Simulation summary

NiCu2SiO5 (space group C2/m, monoclinic) by r2SCANh → E_form -1.69 eV atom⁻¹
CeLi2N2 (space group P-3m1, trigonal) by r2SCAN meta-GGA → E_form -1.12 eV atom⁻¹
GaOF (space group Pnma, orthorhombic) by optB86b-vdW → E_form -2.28 eV atom⁻¹
MgCdO2 (space group I41/amd) by r2SCAN meta-GGA → E_form -2.03 eV atom⁻¹
AlMgH5 (space group C2221, orthorhombic) by r2SCAN meta-GGA → E_form -0.14 eV atom⁻¹
GdNi3Al9 (space group R32) by r2SCAN meta-GGA → E_form -0.54 eV atom⁻¹
Pt6Si5 (space group P21/m, monoclinic) by r2SCAN meta-GGA → E_form -0.71 eV atom⁻¹
HfSbTe (space group Immm) by r2SCAN+rVV10 → E_form -0.76 eV atom⁻¹